r²SCAN run on Y-Rh-Sn compound YRh3Sn2 in P6mm, neutral antisite Rh on the Sn sublattice (Rh_Sn), 36-atom cell finished: average outward breathing displacement of the defect's nearest neighbours = 0.028 Å, largest host-atom relaxation distance = 0.222 Å
r²SCAN run on NbWMn4 in F-43m, neutral Nb-on-W antisite, 24-atom cell finished: DOS near EF (about ±0.4 eV) = 0.967 states/eV per atom, degree of spin polarisation around EF = 36.16 %, net spin magnetisation per cell = 25.07 Bohr magnetons, largest on-site spin moment = 1.880 Bohr magnetons
r²SCAN run on Nb-Fe-Al compound Nb2Fe3Al in P63/mmc finished: bulk modulus = 178 GPa
r²SCAN run on magnesium molybdenum nitride (Mg3MoN4) in C2/m, (001) surface plane, 12.1 Å film finished: calculated bandgap = 2.19 eV